{"formula": "GaInSe3 quintuple layer of α-In2Se3 type (Se-In-Se-Ga-Se from the top)", "case": "relaxed from a polar starting structure with the fourfold-coordinated metal at the bottom and the sixfold-coordinated one on top", "xc": "r2SCAN meta-GGA", "remark": "not checked against measurements", "unit cell length a [angstrom]": 3.938, "height difference h between the uppermost and lowermost atomic planes [angstrom]": 6.46, "height of the middle anion above the metals' mean [angstrom]": 0.301, "out-of-plane 2D polarization (positive upward) [pC/m]": -12.18, "step in the planar-averaged electrostatic potential, upper vacuum minus lower [V]": -1.375}
{"formula": "HfSiO4", "sg": "No. 141", "case": "defect pair of P replacing Si and a Si-on-Hf antisite defect (PSi–SiHf), charge 0, spin 1/2, about C1 symmetry, nucleus: Si with 3 O at 1.75 to 1.78 Å, part of the defect and with the most spin", "xc": "r2SCAN on HSE06 geometries", "spin density integrated over the atom's Voronoi cell [electrons]": 0.614}
{"formula": "O/Mo(110) (2×1), θ = 0.5 ML, threefold-hollow adsorption", "case": "one impact of a neutral 35 eV Ar atom, vertical incidence, aimed 0.1 Å from the highest Mo, line passing 1.77 Å from an O at z = +1.1 Å and 1.78 Å from an O at z = +1.1 Å (z up from the top), slab 0 K", "xc": "PBEsol on r2SCAN geometries", "remark": "not checked against measurements; one trajectory, not a mean", "energy of the relaxed post-impact slab and all outgoing species at rest, relative to the initial slab plus the isolated projectile [eV]": 0.35}
{"formula": "amorphous phase of In-Ga-Zn-O with 3:1:2 cation stoichiometry", "case": "Zn atom (neighbours O at 2.00, 2.03, 2.07, 2.08 and 2.08 Å; nearest metal Zn at 2.95 Å; 2.66 Å from the defect) at interstitial H (charge +1; as a hydroxyl; nearest metals Zn at 2.4 Å, Zn at 2.5 Å, Zn at 2.7 Å, Zn at 2.8 Å and Ga at 3.1 Å)", "xc": "LAK ΔSCF on r2SCAN geometries", "remark": "not checked against measurements; a learned potential made the glass; without the cell's charged background, about 0.2 eV higher per unit of positive charge", "zinc 2p core-level binding energy minus its mean value in the film without defects [eV]": -0.08}